Simulation summary

1. amorphous InZnO_x (In/Zn = 1/1), O atom (bonded to 3 In and 1 Zn; 3.24 Å from the defect) at an O vacancy (charge 0; the missing O was bonded to 1 In and 3 Zn; nearest metals Zn at 1.5 Å, Zn at 1.7 Å, Zn at 1.7 Å, Zn at 2.7 Å and In at 3.0 Å): DFT (r2SCAN) (remark: such values missed their lab check; a learned potential made the glass; it may ionize in a larger cell; includes a lasting rearrangement of the glass) ¹⁷O QCC (C_Q) -2.59 MHz, asymmetry parameter of the nuclear quadrupole interaction 0.77
2. amorphous Al2O3 with 7.2 OH per nm², MoCl5 adsorbed on a full inhibitor layer of methanesulfonic acid (bound by MeSO3H + OH* → CH3SO3* + H2O; 3.6 per nm²), 1.11 nm² cell: HSE06-D3(BJ)//r²SCAN+rVV10 (remark: not checked against measurements; one patch of a glass that a learned potential made; the slab has a lower form) non-dissociative adsorption energy (negative if bound) -1.23 eV
3. adsorbed RhCl(CO)2 on Rh(111) with preadsorbed CH3 at 6.0 per nm², periodic surface cell of 1.01 square nanometres: RPBE//rev-vdW-DF2 (remark: the same calculation in rev-vdW-DF2 missed its lab check on clean surfaces; the search may have missed a lower arrangement of the layer) adsorption energy E_ads (negative = bound) -0.99 eV, adsorption energy penalty vs. the clean surface (positive = weaker binding) 0.93 eV
4. bare molybdenum(110), Mo(CO)6 adsorbed, 10 Pa gas pressure, 1.12 nm² cell: transition-state theory on rev-vdW-DF2//r²SCAN+rVV10 (remark: this method missed its lab check on desorption; the adsorbed molecule has a nearly broken bond) base-10 logarithm of the equilibrium fractional coverage of the intact adsorbate at 250 °C, without reactions 0.0
5. polar o-phase (Pca21) HfO2 (001) film with 6 layers of metal ions and vacuum on both sides, bulk polarization along c, pristine surfaces, named by the polarization of the unrelaxed slab: r²SCAN+rVV10 (remark: not checked against measurements; the film left that phase as it relaxed, and what it became depends on the search) surface excess energy per unit area relative to the parent crystal, averaged over both sides 1.891 J/m², relative energy ΔE referenced to monoclinic P21/c bulk 560.1 meV per cation, ΔE_vac (P+ surface minus P− surface) 0.00 eV
6. wurtzite GaN with 8.33% Sc on the cation sublattice, Ga44Sc4N48 SQS (one configuration), (0001) film strained biaxially by +3%, homogeneous +P to -P or reverse switching through the layered hexagonal structure: r²SCAN+rVV10 half of the polarisation reversal 2P_s along the c-axis 118.6 μC/cm2, mean displacement of the anion sublattice relative to the cation sublattice 1.152 Å, effective charge of an anion over its travel -3.09 e
7. gas-phase DEA channel AlH3(py) + e⁻ → H⁻ + AlH2(py), py: pyridine: ωB97M-V//ωB97X-D3(BJ) (remark: not checked against measurements) thermodynamic energy threshold E_thr at 0 K 2.62 eV
8. reaction Si3H8* → SiH3SiHSiH3* + H* on Ru/Si-terminated CsCl-type RuSi(110) precovered with 1.2 dmbd per nm², 1.7 nm² cell, dmbd: 2,3-dimethylbutadiene: RPBE//rev-vdW-DF2 (remark: a bond is so stretched that an adsorbate may be little more than its pieces; an adsorbed state may be short-lived; the surface itself rearranges) E_a,rev (from separately adsorbed products) 0.34 eV
9. dissociative electron attachment to gas-phase AsH3 yielding AsH2⁻ + H: r²SCAN-D4//ωB97X-D3(BJ) (remark: not checked against measurements) thermodynamic energy threshold E_thr at 0 K 1.89 eV
10. gas-phase CF2⁺ production via e⁻ + C2HF3 → CF2⁺ + CHF + 2e⁻, parent molecule: trifluoroethylene: ωB97M-V//ωB97X-D3(BJ) thermodynamic energy threshold E_thr at 0 K 15.91 eV
11. reaction MoO2Cl2(g) + 5 SiH3Cl(g) → MoSi2(s) + SiCl2(g) + 2 SiO(g) + 5 H2(g) + 5 HCl(g): rev-vdW-DF2 (remark: this method missed its lab check, putting depositions too far uphill) electronic energy change of the reaction, ΔE 4.89 eV, Gibbs free energy of reaction at 200 °C and 1 bar partial pressure of each gas 0.57 eV, Gibbs free energy of reaction at 300 °C and 1 bar partial pressure of each gas -0.25 eV, Gibbs free energy of reaction at 400 °C and 1 bar partial pressure of each gas -1.08 eV
12. 5-layer stack of WSe2 in AbA BcB CbC BaB AcA stacking, bottom-up stacking notation, uppercase anions: optB86b-vdW (remark: not checked against measurements) change in average atomic-site electrostatic potential from layer 1 to layer 2 (numbered from the bottom up) -40.3 mV, change in average atomic-site electrostatic potential from layer 2 to layer 3 (numbered from the bottom up) -1.5 mV, change in average atomic-site electrostatic potential from layer 3 to layer 4 (numbered from the bottom up) -50.2 mV, change in average atomic-site electrostatic potential from layer 4 to layer 5 (numbered from the bottom up) -58.5 mV
13. hydroxylated monoclinic ZrO2(-111), with 4.5 bridging OH per nm², tetrakis(dimethylamido)hafnium adsorbed on a full inhibitor layer of (dimethylamino)trimethylsilane (bound by SiMe3(NMe2) + H* → SiC3H9* + C2H7N; 3.0 per nm²), less one molecule per cell,, 1.33 nm² cell: optB88-vdW//r²SCAN+rVV10 (remark: not checked against measurements; includes a rearrangement of the surface) non-dissociative adsorption energy (negative if bound) -0.95 eV
14. Rh surface vacancy on MnP-structured RhSi(101) with mixed Rh–Si termination, lowest-energy surface reconstruction found within the (1×1) cell: PBEsol + transition-state theory with r²SCAN vibrations (remark: the same calculation in r2SCAN missed its lab check on pure metals' adatoms; a lower path may exist) log10 D_defect (cm²/s) at 300 °C, ∥ [010] -18.3, common logarithm of the surface mass-transport product δD (cm³/s) for diffusion along [010] in stoichiometric material at 100 °C -52.4, common logarithm of the surface mass-transport product δD (cm³/s) for diffusion along [010] in stoichiometric material at 300 °C -37.6, common logarithm of the surface mass-transport product δD (cm³/s) for diffusion along [010] in stoichiometric material at 400 °C -33.4
15. BuSH adsorbed on bare θ-TaN(0001), ending in Ta, coverage 1.12 per nm², intact: r²SCAN+rVV10 (remark: this method missed its lab check; the surface is metastable, as it has a lower form; at best metastable, as a reacted form is lower in r2SCAN+rVV10) adsorption energy (negative if bound) -2.59 eV
16. substitutional N at the O site in a-InGaZnO with In:Ga:Zn = 1:4:1, site: O, original first shell: 3 Ga at 1.82/2.03/2.18 Å + 1 In at 2.34 Å: DD-PBE0 (remark: a learned potential made the glass; not checked against measurements, and a related check on crystals missed; one site in one model) E_c − ε(+/−) 1.96 eV, ε(+/−) − E_v 2.32 eV